We ran DFT-LDA on Ba2MoWO8 (I-4) and found that its energy of mixing ΔE_mix (reference states: BaMoO4 and BaWO4, both in space group I41/a) is 0.123 meV/atom.